Computed values

We ran EAM (force field) on Co3Ni4Cu (space group No. 99) (remark: without LO-TO splitting) and found that its highest phonon wavenumber at q = 0 (without LO–TO splitting) is 315 cm⁻¹.

When FeCo2Ni (space group No. 65) is calculated with PBEsol (remark: doubtful: it includes the strain energy of another functional's geometry), the E_form is 0.03 eV atom⁻¹.